Computed values

| compound | symmetry | case | method | result |
|---|---|---|---|---|
| HfZr₂TiN₄ | #10 | W replacing Zr (W(Zr)) (site 2 of 2), 1 out of 8 | DFT-PBE | average DOS within approximately ±0.4 eV of the Fermi level 0.358 states/eV per atom |
| NbMn | - | (010) film, about 11 Å thick ({110} on the underlying cubic axes) | DFT-PBE | magnetic moment 0.42 Bohr magnetons per atom |